- Mg2 Pb2 S5 Sn1 [#160], neutral vacant Pb site (site 1 of 2), 30-atom supercell, elemental reference states: SOGGA (remark: doubtful: it includes the strain energy of another functional's geometry) formation energy E_f 1.37 eV